r2SCAN meta-GGA run on hexagonal LaPt2 intermetallic in P6/mmm finished: mean Bader charge (La) = 1.75 e, mean Bader charge (Pt) = -0.88 e
r²SCAN+rVV10 run on orthorhombic Ag2SiTe3 in Imm2 finished: mean Bader charge (Ag) = 0.14 e, mean Bader charge (Si) = 0.78 e, mean Bader charge (Te) = -0.35 e
r2SCAN meta-GGA run on tetragonal TiVAl6 intermetallic in P4/mmm finished: mean Bader charge (Ti) = 0.88 e, mean Bader charge (V) = 0.04 e, mean Bader charge (Al) = -0.15 e
r²SCAN+rVV10 run on monoclinic RaAsS3 in P21/c finished: mean Bader charge (Ra) = 1.58 e, mean Bader charge (As) = 0.92 e, mean Bader charge (S) = -0.83 e
r²SCAN+rVV10 run on Rb3Ce2ScS6 in C2/m finished: mean Bader charge (Rb) = 0.80 e, mean Bader charge (Ce) = 1.88 e, mean Bader charge (Sc) = 1.91 e, mean Bader charge (S) = -1.34 e
r2SCAN meta-GGA run on YHfSn in P4/nmm finished: mean Bader charge (Y) = 1.58 e, mean Bader charge (Hf) = 0.47 e, mean Bader charge (Sn) = -2.04 e
r2SCAN meta-GGA run on Mg4AuSn3 in P4/mmm finished: mean Bader charge (Mg) = 1.51 e, mean Bader charge (Au) = -2.03 e, mean Bader charge (Sn) = -1.34 e
r2SCAN meta-GGA run on monoclinic hafnium palladium silicide (HfPdSi) in P21/m finished: mean Bader charge (Hf) = 1.66 e, mean Bader charge (Pd) = -0.97 e, mean Bader charge (Si) = -0.68 e
r2SCAN meta-GGA run on tetragonal Sc3TiNi4 intermetallic in P4/mmm finished: mean Bader charge (Sc) = 1.48 e, mean Bader charge (Ti) = 1.36 e, mean Bader charge (Ni) = -1.45 e
r²SCAN+rVV10 run on monoclinic Tl5SbSe6 in C2/m finished: mean Bader charge (Tl) = 0.64 e, mean Bader charge (Sb) = 1.03 e, mean Bader charge (Se) = -0.70 e
r2SCAN meta-GGA run on Yb3Pt2Ga9 in Immm finished: mean Bader charge (Yb) = 1.38 e, mean Bader charge (Pt) = -1.27 e, mean Bader charge (Ga) = -0.18 e
r²SCAN+rVV10 run on Cs3Rb(TeO3)2 in P-3m1 finished: mean Bader charge (Cs) = 0.85 e, mean Bader charge (Rb) = 0.88 e, mean Bader charge (Te) = 2.10 e, mean Bader charge (O) = -1.27 e
r²SCAN+rVV10 run on Ra2CdAs2 in Cmc21 finished: mean Bader charge (Ra) = 1.33 e, mean Bader charge (Cd) = 0.29 e, mean Bader charge (As) = -1.47 e
r2SCAN meta-GGA run on tetragonal strontium thorium vanadium oxide (SrThV2O8) in I-4m2 finished: mean Bader charge (Sr) = 1.66 e, mean Bader charge (Th) = 2.88 e, mean Bader charge (V) = 2.26 e, mean Bader charge (O) = -1.13 e
r2SCAN meta-GGA run on monoclinic lithium chromium plutonium sulfide (Li3CrPu2S6) in C2/m finished: mean Bader charge (Li) = 0.91 e, mean Bader charge (Cr) = 1.42 e, mean Bader charge (Pu) = 1.80 e, mean Bader charge (S) = -1.29 e
r2SCAN meta-GGA run on orthorhombic cerium palladium silicide (Ce3Pd4Si4) in Immm finished: mean Bader charge (Ce) = 1.58 e, mean Bader charge (Pd) = -0.98 e, mean Bader charge (Si) = -0.20 e
r2SCAN meta-GGA run on tetragonal barium zirconium niobium oxide (Ba3ZrNb5O12) in P4/nmm finished: mean Bader charge (Ba) = 1.59 e, mean Bader charge (Zr) = 2.57 e, mean Bader charge (Nb) = 1.76 e, mean Bader charge (O) = -1.34 e
r2SCAN meta-GGA run on hexagonal ordered HfSb0.25As0.5P0.25 in P-6m2 finished: mean Bader charge (Hf) = 1.65 e, mean Bader charge (Sb) = -1.34 e, mean Bader charge (As) = -1.80 e, mean Bader charge (P) = -1.67 e
r²SCAN+rVV10 run on monoclinic C6H19N4O7P in P21 finished: mean Bader charge (C) = 0.72 e, mean Bader charge (H) = 0.36 e, mean Bader charge (P) = 3.87 e, mean Bader charge (O) = -1.41 e, mean Bader charge (N) = -1.29 e
r2SCAN meta-GGA run on Cu5Au in Cm finished: mean Bader charge (Cu) = 0.09 e, mean Bader charge (Au) = -0.45 e
r²SCAN+rVV10 run on monoclinic ordered Cd0.5Zn0.5Te0.5Se0.5 in Cc finished: mean Bader charge (Cd) = 0.70 e, mean Bader charge (Zn) = 0.72 e, mean Bader charge (Te) = -0.61 e, mean Bader charge (Se) = -0.81 e
r2SCAN meta-GGA run on VCr3Al in Cm finished: mean Bader charge (V) = 0.40 e, mean Bader charge (Cr) = -0.21 e, mean Bader charge (Al) = 0.23 e
r2SCAN meta-GGA run on orthorhombic ScMg6Zn6 intermetallic in Immm finished: mean Bader charge (Sc) = 1.25 e, mean Bader charge (Mg) = 1.38 e, mean Bader charge (Zn) = -1.50 e
r2SCAN meta-GGA run on trigonal Nb3W2Mo4 intermetallic in P-3m1 finished: mean Bader charge (Nb) = 0.62 e, mean Bader charge (W) = -0.39 e, mean Bader charge (Mo) = -0.27 e
r2SCAN meta-GGA run on Sr2Ni2Cu in Immm finished: mean Bader charge (Sr) = 1.22 e, mean Bader charge (Ni) = -0.88 e, mean Bader charge (Cu) = -0.67 e
r2SCAN meta-GGA run on orthorhombic strontium germanide (Sr3Ge5) in Cmcm finished: mean Bader charge (Sr) = 1.34 e, mean Bader charge (Ge) = -0.81 e
r²SCAN+rVV10 run on monoclinic C9H18O5 in P21 finished: mean Bader charge (C) = 0.29 e, mean Bader charge (H) = 0.18 e, mean Bader charge (O) = -1.19 e
r2SCAN meta-GGA run on cubic palladium rhodium telluride (PdRh5Te8) in F-43m finished: mean Bader charge (Pd) = -0.23 e, mean Bader charge (Rh) = -0.21 e, mean Bader charge (Te) = 0.16 e
r2SCAN meta-GGA run on VFeSi2 in Immm finished: mean Bader charge (V) = 1.03 e, mean Bader charge (Fe) = -0.56 e, mean Bader charge (Si) = -0.24 e
r2SCAN meta-GGA run on monoclinic La4Ni2Al5 intermetallic in P2/m finished: mean Bader charge (La) = 1.19 e, mean Bader charge (Ni) = -1.12 e, mean Bader charge (Al) = -0.51 e
r2SCAN meta-GGA run on Cs2EuV4O12 in P4/mmm finished: mean Bader charge (Cs) = 0.89 e, mean Bader charge (Eu) = 1.94 e, mean Bader charge (V) = 2.24 e, mean Bader charge (O) = -1.06 e
r²SCAN+rVV10 run on rhombohedral lithium niobium bromide (LiNbBr6) in R-3 finished: mean Bader charge (Li) = 0.91 e, mean Bader charge (Nb) = 2.17 e, mean Bader charge (Br) = -0.51 e